DFT results

Mg2Zn3S5 (space group Imm2)
functional: GLLB-SC
calculated E<sub>g</sub> (direct): 4.294 eV

ordered In<sub>0.25</sub>Al<sub>0.75</sub>S (space group P6<sub>3</sub>mc), +3% biaxial strain in the (0001) plane
functional: N12-SX
calculated E<sub>g</sub> (direct): 2.801 eV

C<sub>7</sub>H<sub>4</sub>Br<sub>2</sub>O (space group P2<sub>1</sub>/m), -1.5% biaxial strain in the (010) plane
functional: DD-RSH-CAM
calculated E<sub>g</sub> (direct): 4.280 eV

HfTiPtS<sub>6</sub> (space group P3m1)
functional: rev-vdW-DF2
calculated E<sub>g</sub> (direct): 0.296 eV

MgSc<sub>2</sub>SnO<sub>6</sub> (space group P-3m1)
functional: SCAN0
calculated E<sub>g</sub> (direct): 2.965 eV
median optical transition energy E<sub>med</sub>: 10.39 eV

CO<sub>2</sub> (space group P4<sub>2</sub>/mnm), at 4 GPa
functional: HISS
calculated E<sub>g</sub> (direct): 10.34 eV
hole effective mass (harmonic mean over directions): 2.092 m₀

Al<sub>4</sub>B<sub>2</sub>N<sub>4</sub>AsP (space group Cm)
functional: r2SCAN
calculated E<sub>g</sub> (direct): 1.472 eV

C<sub>8</sub>H<sub>8</sub>N<sub>2</sub>Se<sub>2</sub> (space group C2/c), at 3 GPa
functional: revPBE0
calculated E<sub>g</sub> (direct): 2.576 eV